A 2D sheet of Sn4VS10 (space group C2/m) (1 layer thick) was studied in LDA (remark: doubtful: the cell's symmetry or starting geometry may have kept it from a lower structure), where its calculated bandgap energy equals 0.00 eV.

Within PBEsol, a (11-20) slab of VTi2CN2 (space group P3m1) (film thickness 8.9 Å) is found to have a calculated bandgap energy of 0.00 eV.

Within LAK, Hf5CPN3 (space group Cm) is found to have a calculated bandgap energy of 0.00 eV.

KH (space group Fm-3m) was studied in optB88-vdW, where its calculated bandgap energy equals 3.48 eV.